Compound; System; Theory; Remark; Result
MoO2Br2 adsorbed on Mo(110) with an Br precoverage of 5.3 nm⁻²; slab area 1.12 × 10⁻¹⁴ cm² per cell; RPBE//rev-vdW-DF2; "the same calculation in rev-vdW-DF2 missed its lab check on clean surfaces; the layer rearranges into a higher form than its reference, and a lower one may exist"; adsorption energy (negative values indicate binding) -0.88 eV
AlEt2Cl adsorbed on α-cristobalite SiO2(101) with 4.9 single silanols per nm²; undissociated, 0.61 molecules/nm²; HSE06-D3//r2SCAN+rVV10; "the same calculation in r2SCAN+rVV10 missed its lab check; counts from the monomer, though the vapour can be largely dimers"; E_ads (negative for stable adsorption) -1.59 eV
MgCp2 adsorbed on chlorinated monoclinic HfO2(-111), with 2.3 terminal Cl and 6.9 bridging Cl per nm²; undissociated, 0.76 molecules/nm²; rev-vdW-DF2//r2SCAN+rVV10; not checked against measurements; E_ads (negative for stable adsorption) -0.46 eV
B2H6 over Ru(0001) partly covered by a (2×2) O adlayer of one-quarter monolayer in hcp threefold hollows; undissociated, 0.99 molecules/nm²; vdW-DF2; "not checked against measurements; at best metastable, as a reacted form is lower in r2SCAN+rVV10"; E_ads (negative for stable adsorption) -0.47 eV
CoCp(CO)2 adsorbed on bare Si(100), with buckled dimers (p(2×2)); undissociated, 0.85 molecules/nm²; rev-vdW-DF2//r2SCAN+rVV10; "the same calculation in r2SCAN+rVV10 missed its lab check; partly dissociated, with a bond stretched by over 18%"; E_ads (negative for stable adsorption) -1.88 eV
C2H4 on Al/Sc-terminated Al3Sc(111); -; RPBE//rev-vdW-DF2; the same calculation in rev-vdW-DF2 missed its lab check; "adsorption energy (negative values indicate binding) -0.26 eV; E_f (vs. CH4(g), H2(g)) 2.17 eV"
bis(1-dimethylamino-2-methyl-2-propoxo)nickel adsorbed on hydroxylated α-Al2O3(0001), with 15.3 bridging OH per nm²; undissociated, 0.73 molecules/nm²; RPBE-D3//r2SCAN+rVV10; not checked against measurements; E_ads (negative for stable adsorption) -1.31 eV
CH4 on Rh(111); -; r2SCAN+rVV10//rev-vdW-DF2; "the same calculation in rev-vdW-DF2 missed its lab check; the slab's lower magnetic state isn't used"; adsorption energy (negative values indicate binding) -0.21 eV